Calculated properties

Q: What does r2SCAN+rVV10 give for the antipolar Pbca phase of ZrO2 with La substituted on 6.25% of the cation sites and 1.56% of the O sites vacant for charge compensation (epitaxially strained to the (001) plane of the polar phase at +2% biaxial strain, in its own lowest-energy orientation, single Zr30La2O63 SQS)?
A: The effective coordination number of lanthanum is 6.5, the average bond length of La is 2.404 Å, the effective coordination number of zirconium is 6.7, the average bond length of Zr is 2.160 Å, the effective coordination number of oxygen is 3.3 and the average bond length of O is 2.164 Å.

Task: estimate the r2SCAN+rVV10 result for non-polar orthorhombic (Pbcn) HfO2 with La on 6.25% of the cation sites and compensating vacancies on 1.56% of the O sites, with the dopants filling adjacent cation planes in turn, normal to the polar phase's b axis (relaxed lattice, Hf30La2O63 simulation cell).
Answer: effective coordination number of lanthanum 6.5, average bond length of La 2.415 Å, effective coordination number of hafnium 5.8, average bond length of Hf 2.082 Å, effective coordination number of oxygen 2.9 and average bond length of O 2.089 Å